DFT results

DFT (r2SCAN) predicts that O interstitial near the amorphous HfO2/amorphous InGaZnO4 interface (0.8 Å inside amorphous HfO2 from interface 2, 1×Hf + 1×In + 1×O bonding in charge state 0, 3×Hf + 1×In in charge state -2) (remark: one site in one model; a metastable level in HSE06; the same calculation in HSE06 missed its lab check) has an ε(0/-1) − E_VBM, a-InGaZnO4 of 1.30 eV.
TASK gives C on O's site with added H near the interface of amorphous SiO2 on amorphous InGaZnO4 (2.2 Å into the amorphous InGaZnO4 from interface 2) (remark: one site in one model; a metastable level in HSE06; the glass itself may hold the carrier; the same calculation in HSE06 missed its lab check) an ε(0/-1) − E_VBM, a-InGaZnO4 of 1.57 eV.
TASK gives N on O's site near the interface of amorphous Al2O3 on amorphous InGaZnO4 (1.4 Å into the amorphous Al2O3 from interface 2, at a site bonded to 3 Al) (remark: one site in one model; a metastable level in HSE06; the glass itself may hold the carrier; not converged with the cell's size; the same calculation in HSE06 missed its lab check) an ε(+2/+1) − E_VBM, a-InGaZnO4 of 0.18 eV.